Calculated properties

Ge5Sb3 (Pm-3m); DFT (LDA) (remark: doubtful: it includes the strain energy of another functional's geometry); mixing energy relative to Sb and Ge in the R-3m structure: 24.42 meV/atom